KOsF8 (space group P4/nmm), 189Os Mössbauer parameters by DFT-r2SCAN → osmium nuclear quadrupole coupling e²Qq -13.79 mm/s, electric field gradient Vzz at Os -19.4 ×10²¹ V/m², quadrupole asymmetry parameter for osmium 0.00
YPtGe2 (space group Immm), free carriers (electrons) by HSE06+SOC → S (300 K, doping 1e+18 cm⁻³) 3 μV/K, S (300 K, doping 1e+19 cm⁻³) 3 μV/K, S (300 K, doping 1e+20 cm⁻³) 3 μV/K, S (300 K, doping 1e+21 cm⁻³) 3 μV/K